SiO2 on Si(001) under 1.5% biaxial tension, Si atom (bonded to 3 Si at 2.37 to 2.44 Å; 0.0 Å from the defect's centre; 0.9 Å into the Si from the interface) at a Si dangling bond (backed by three Si) (charge 0; spin moment 1 μB; 0.9 Å into the Si from the interface) in a stack by HSE06 hybrid DFT (remark: one small model of the interface) => Si IAO charge (ground state) -0.02 e
4H-SiC(1-100) with an overlayer of SiO2, Si atom (bonded to 4 C at 1.88 to 1.89 Å; 6.4 Å into the 4H-SiC from the interface) in a stack by HSE06 hybrid DFT (remark: one small model of the interface) => Si IAO charge (ground state) 1.07 e